DFT results

* Ga2Ca8Si in No. 12: r²SCAN cell volume per atom 30.3 Å³/atom
* Sn2LiSeS3 in No. 166: r²SCAN cell volume per atom 23.4 Å³/atom
* AuCuY2Ge2 in No. 156: r²SCAN cell volume per atom 19.9 Å³/atom
* PdTl2I2Cl4 in No. 12: r²SCAN+rVV10 cell volume per atom 29.6 Å³/atom
* Np5YP6 in No. 12: r²SCAN cell volume per atom 23.8 Å³/atom
* CoZnF5 in No. 2: r²SCAN+U cell volume per atom 12.2 Å³/atom
* NpAlCdO6 in No. 163: r²SCAN cell volume per atom 12.4 Å³/atom
* WLiRbBr6 in No. 15: r²SCAN+U+rVV10 cell volume per atom 33.3 Å³/atom
* Ga3Li2SbO8 in No. 166: r²SCAN cell volume per atom 10.5 Å³/atom
* IrW4Ta5 in No. 123: r²SCAN cell volume per atom 16.7 Å³/atom
* SrCs2I4 in No. 12: r²SCAN+rVV10 cell volume per atom 48.0 Å³/atom
* La2GeS in No. 141: r²SCAN+rVV10 cell volume per atom 28.0 Å³/atom